Q: What does PET-OMAD-S (machine-learned potential) give for the indium aluminum carbide InAl3C3 (space group P-6m2, #187)?
A: The bulk modulus is 127 GPa.

Q: What does SevenNet-l3i5+D3(BJ) (machine-learned potential) give for the strontium tantalum niobium oxide Sr5Ta2Nb2O15 (space group P-3m1, #164)?
A: The bulk modulus is 125 GPa.

Task: estimate the DFT-PBEsol result for MgSiO3 (space group C2/m).
Answer: bulk modulus 136 GPa
In the lab, MgSiO3 (bridgmanite, Pnma) shows a bulk modulus of 246.4 GPa (adiabatic).

Task: estimate the MACE-MPA-0+D3(BJ) (machine-learned potential) result for Cd2Zn2TeSe3 (space group R3m, #160).
Answer: bulk modulus 48 GPa

Task: estimate the revPBE result for Li3AlGa2O6 (space group C2/m).
Answer: bulk modulus 123 GPa

Q: What does MACE-MPA-0 (machine-learned potential) give for ZnSiN2 (space group R3m)?
A: The bulk modulus is 163 GPa.

Task: estimate the SevenNet-l3i5 (machine-learned potential) result for SrCa3Al6O13 (space group R3m).
Answer: bulk modulus 88 GPa

Task: estimate the DFT (LDA) result for GeSb2Se2Te2 (space group R3m, #160).
Answer: bulk modulus 46 GPa

Task: estimate the PET-MAD-S 1.6 (machine-learned potential) result for In4SeS3 (space group Pm-3m).
Answer: bulk modulus 56 GPa

Q: What does MACE-MPA-0 (machine-learned potential) give for the titanium niobium carbide Ti3NbC4 (space group Pm-3m, #221)?
A: The bulk modulus is 284 GPa.

Q: What does SevenNet-0 (machine-learned potential) give for NaBiSSe (space group Pmn2_1, #31)?
A: The bulk modulus is 34 GPa.

Task: estimate the DFT-r2SCAN result for the indium gallium oxide InGaO3 (space group R3c, #161).
Answer: bulk modulus 186 GPa

Q: What does DFT-PBEsol give for In4P2AsSb (space group Pmm2, #25)?
A: The bulk modulus is 56 GPa.

Task: estimate the DFT-PBE result for Ga5As4Sb (space group R3m, #160).
Answer: bulk modulus 56 GPa

Q: What does DFT-r2SCAN give for Na3Ba3BiP2 (space group P-6)?
A: The bulk modulus is 32 GPa.

Q: What does DFT-PBEsol give for Li4Zn4Sb3P (space group P-43m)?
A: The bulk modulus is 51 GPa.